Simulation summary

CuAg2InTiSe4 [P-42m]
functional: SCAN
electron effective mass: 0.71 m_e

orthorhombic ordered HfS0.5Se1.5 [Pmn2_1], 2D slab, N = 3 layers
functional: GLLB-SC
electron effective mass: 0.39 m_e

Sr2CaIn2As4 [C2/m]
functional: DFT-PBEsol
remark: doubtful: the gap is so narrow that the bands may be inverted
electron effective mass: 0.31 m_e

monoclinic CaAgAuGeS2Se2 [C2]
functional: TM
electron effective mass: 0.31 m_e

orthorhombic ordered Mg0.5Zn0.5Se [Cmmm]
functional: DFT-PBEsol
electron effective mass: 0.15 m_e

tetragonal Cd2SPo [I-42d]
functional: DFT-r2SCAN
electron effective mass: 0.05 m_e

InAl3P2Sb2 [R3m]
functional: DFT-PBEsol
electron effective mass: 0.11 m_e

orthorhombic Pb5S3SeTe [Imm2]
functional: GAM
remark: doubtful
electron effective mass: 0.18 m_e

trigonal ordered InP0.75As0.25 [P3m1]
functional: SOGGA
remark: doubtful: the gap is so narrow that the bands may be inverted
electron effective mass: 0.03 m_e

tetragonal ScAlV2O8 [I-4m2]
functional: DFT-r2SCAN
electron effective mass: 1.43 m_e

orthorhombic BaSrAl4S8 [C222]
functional: DFT-PBEsol
electron effective mass: 0.75 m_e

monoclinic In2GaAlTe4 [C2]
functional: r2SCAN+rVV10+SOC
electron effective mass: 0.33 m_e

tetragonal phosphonium bromide [P4/nmm], 2D slab, N = 3 layers
functional: TASK
electron effective mass: 0.86 m_e

KCdBiCl6 [P312]
functional: AM05
electron effective mass: 1.22 m_e

monoclinic Cd4MgS3Se2 [Cm]
functional: DFT-PBEsol
electron effective mass: 0.12 m_e

rhombohedral hafnium disulphide [R-3m], 2D slab, N = 2 layers
functional: r2SCAN+rVV10
electron effective mass: 0.44 m_e